Calculated properties

GaN(11-20) surface without adsorbates, neutral Sn atom on Ga's site, cell cross-section 1.14 nm² parallel to the surface by r2SCAN+rVV10 (remark: this method missed its lab check; may include the trapping of the dopant's carrier) → segregation energy from the fifth atomic layer to the top atomic layer (negative if favourable) -2.03 eV, segregation energy from the fifth atomic layer to the second atomic layer (negative if favourable) -0.58 eV, segregation energy from the fifth atomic layer to the third atomic layer (negative if favourable) -0.42 eV, segregation energy from the fifth atomic layer to the fourth atomic layer (negative if favourable) -0.10 eV
H-covered 4H-SiC(11-20), neutral P atom on C's site, 1.07 nm² cell by HSE06-D3(BJ)//r2SCAN+rVV10 (remark: r2SCAN+rVV10 missed its lab check) → segregation energy from the fifth atomic layer to the top atomic layer (negative if favourable) -0.90 eV, segregation energy from the fifth atomic layer to the second atomic layer (negative if favourable) -0.23 eV, segregation energy from the fifth atomic layer to the third atomic layer (negative if favourable) -0.05 eV, segregation energy from the fifth atomic layer to the fourth atomic layer (negative if favourable) -0.03 eV, segregation energy from the fifth atomic layer to the top atomic layer, with that site's H gone to the gas as ½ H2 (negative if favourable) -2.49 eV
GaAs (111)A (clean, 2x2 reconstruction), neutral Sn atom on Ga's site, cell cross-section 1.66 nm² parallel to the surface by RPBE//r2SCAN+rVV10 (remark: r2SCAN+rVV10 missed its lab check) → segregation energy from the fifth atomic layer to the top atomic layer (negative if favourable) -0.79 eV, segregation energy from the fifth atomic layer to the third atomic layer (negative if favourable) -0.14 eV